Simulation summary

Compound; Case; Method; Remark; Result
α-alumina; N_O-Hf_Al pair, net charge 0 e; r²SCAN; -; "Bader charge of Al (mean over 2 atoms 2.2 Å from the defect's centre) 2.50 e; Bader charge of O (mean over 3 atoms 2.2 Å from the defect's centre) -1.58 e; Bader charge of O (one atom 2.3 Å from the defect's centre) -1.56 e; Bader charge of Al (one atom 2.6 Å from the defect's centre) 2.49 e; Bader charge of O (one atom 2.8 Å from the defect's centre) -1.68 e; Bader charge of O (one atom 3.0 Å from the defect's centre) -1.58 e"
bare Al(111); "surface Al atom (bonded to 9 Al, and to N of the adsorbate; 0.1 Å above the adsorbate-free surface's top heavy atom; one of 2 alike) beside the adsorbed product of the step NH3 → NH2* + H* (NH3 dissociates at a bond to H), coverage 0.91 per nm²"; r²SCAN on r²SCAN+rVV10 geometries; the product may have lower forms; "Bader charge of Al (ground state) 0.62 e; Bader charge of Al (with the core hole, counting its charge) -0.61 e"